DFT results

| Compound | Space group | Case | Functional | Remark | Result |
|---|---|---|---|---|---|
| B-Nb2O5 | C2/c | Ce on Nb's site | HSE06 hybrid DFT | - | distance from the Ce atom to its nearest neighbour, O (charge +3) 2.12 Å; displacement of the Ce atom from the lattice site (charge +3) 0.04 Å; distance from the Ce atom to its nearest neighbour, O (charge -1) 2.03 Å; displacement of the Ce atom from the lattice site (charge -1) 0.10 Å; distance from the Ce atom to its nearest neighbour, O (charge -2) 2.18 Å; displacement of the Ce atom from the lattice site (charge -2) 0.16 Å |
| tetragonal PbTiO3 | P4mm | point defect Ce_Ti | DD-RSH-CAM | this charge state isn't settled | distance from the Ce atom to its nearest neighbour, O (charge +2) 2.14 Å; displacement of the Ce atom from the lattice site (charge +2) 0.08 Å; distance from the Ce atom to its nearest neighbour, O (charge 0) 2.04 Å; displacement of the Ce atom from the lattice site (charge 0) 0.12 Å; distance from the Ce atom to its nearest neighbour, O (charge -1) 2.18 Å; displacement of the Ce atom from the lattice site (charge -1) 0.21 Å |
| wurtzite BeO | P63mc | Ce on Be's site | DD-RSH-CAM | - | distance from the Ce atom to its nearest neighbour, O (charge -4) 2.13 Å; displacement of the Ce atom from the lattice site (charge -4) 0.26 Å |